First-principles data

Compound; Space group; System; Method; Remark; Energy released on relaxing charge state 0 from the equilibrium geometry of charge state +1 to its own [eV]; SHR in charge state 0, from the geometry of charge state +1
diamond cubic elemental silicon; No. 227; defect pair of an interstitial fluorine atom and carbon on a lattice site (Fᵢ–C_{Si}), net spin 0 μB at charge +1 and 1 μB at charge 0; HISS; "one charge is never the lowest (negative U); from an extrapolated curve; such values missed their lab check"; 0.11; 4.7
theta-aluminium oxide; No. 12; substitutional silicon on the aluminum site (SiAl), on the Al site with 4 O neighbours at a mean 1.77 Å, net spin 0 μB at charge +1 and 1 μB at charge 0; r²SCAN; "one charge is never the lowest (negative U); from an extrapolated curve; such values missed their lab check"; 2.58; 39